Ce2 Cl2 Se1 Te1 (space group P4mm, No. 99); GAM (remark: doubtful: it includes the strain energy of another functional's geometry); mixing energy relative to CeTeCl and CeSeCl in the P4/nmm structure: 20.56 meV per atom